compound	system	functional	remark	segregation energy from the same sort of site in bulk RuAl (negative if bound) (most stable site) [eV]
Mo-on-Al substitutional defect at a CsCl-type RuAl Σ5 (210)[001] symmetric tilt CSL boundary	solute coverage 0.84 atoms/nm²	r²SCAN	not checked against measurements; the solute's site lies off the boundary plane	-0.01